DFT results

Formula & Symmetry & Functional & Energy above the convex hull [meV atom⁻¹] & Cohesive energy [eV atom⁻¹] & ρ [g cm⁻³] & Formation energy E$_f$ calculated with spin–orbit coupling (SOC) [eV atom⁻¹] \\
\hline
cesium iridium fluoride (Cs$_2$IrF$_7$) & C2/c & DFT-r2SCAN & 23 & 3.74 & 5.36 & -2.299 \\